Calculated properties

Crystal, Space group, measured, Method, Result
GaSb₃Se₂Te₄, Pm, -, PET-OMat-S+D3(BJ) (machine-learned potential), G_VRH 15.44 GPa; E_Hill 41.20 GPa
Zn₃SeTe₂, P-3m1, -, PET-OMAD-S (machine-learned potential), G_VRH 27.50 GPa; E_Hill 72.32 GPa; elastic tensor component C11 96.53 GPa; elastic tensor component C12 46.53 GPa; elastic tensor component C13 50.15 GPa; elastic tensor component C33 98.78 GPa
wurtzite BP, -, "BP (F-43m): shear modulus = 136 GPa, Young's modulus = 324 GPa, Poisson's ratio = 0.19; BP (sphalerite, F-43m): Knoop hardness = 3200 kgf/mm²", GFN1-xTB (tight binding), G_VRH 137.1 GPa; E_Hill 321.0 GPa; energy difference ΔE with respect to the P63/mmc phase -497.1 meV per atom; Hill-averaged Poisson ratio 0.171; calculated Vickers hardness (empirical relation) 20.69 GPa
TiNiGe half-Heusler, -, -, rSCAN, G_VRH 94.61 GPa; E_Hill 237.5 GPa; elastic tensor component C11 270.7 GPa; elastic tensor component C12 107.3 GPa; elastic tensor component C44 104.3 GPa
wurtzite CdTe, P6₃mc, "CdTe (F-43m): shear modulus = 14.2 GPa; CdTe (zincblende, F-43m): Young's modulus = 37 GPa", PBE, G_VRH 13.40 GPa; E_Hill 35.73 GPa; elastic tensor component C11 54.65 GPa; elastic tensor component C12 28.80 GPa; elastic tensor component C13 22.66 GPa
Pd₂GaSb, Pmn2₁, -, PET-MAD-S 1.6 (machine-learned potential), G_VRH 37.42 GPa; E_Hill 100.5 GPa
Sr₂TiReO₆, Fm-3m, -, MACE-MPA-0 (machine-learned potential), G_VRH 76.05 GPa; E_Hill 198.6 GPa; elastic tensor component C11 295.3 GPa; elastic tensor component C12 108.1 GPa; elastic tensor component C44 66.17 GPa; Hill-averaged Poisson ratio 0.306
In₂GaAlO₆, R3, -, MACE-MPA-0 (machine-learned potential), G_VRH 81.32 GPa; E_Hill 210.1 GPa; elastic tensor component C11 320.3 GPa; elastic tensor component C12 146.1 GPa; elastic tensor component C13 91.98 GPa; elastic tensor component C33 241.4 GPa